Simulation summary

With HSE06 on r2SCAN geometries, we obtain for an In atom (bonded to 5 O; 2.84 Å from the defect) at an O vacancy holding one H (charge +1; as H on metal; the missing O was bonded to 3 In; nearest metals In at 2.0 Å, In at 2.1 Å, In at 2.8 Å, In at 3.3 Å and In at 3.7 Å) in a-In-Zn-O (cation ratio In:Zn = 2:1) (remark: such values missed their lab check, which had only other elements; a learned potential made the glass) a quadrupole coupling constant C_Q of ¹¹⁵In of 323 MHz. With DFT-HSE06, we obtain for a Mo substitutional on Nb (Mo(Nb)) in B-Nb2O5 a luminescence band width at 300 K for capture of a hole by the defect with charge 0 of 0.74 eV.